compound; symmetry; system; method; result
In1 Se1; P63/mmc, hexagonal; on the lattice of InTe; GGA-PBE; density of states N(E) averaged over approximately E_F ± 0.2 eV 0.470 states/eV per atom
VTi3Si8; Pmm2; -; PET-OMAD-S (machine-learned potential); V/N 14 A^3/atom